## Ag₂P₂S₁₁Ti₂(001) slab [No. 62], 3 S termination above 2 Ti, from the bulk band edges
HSE06 results
IP: 6.1 eV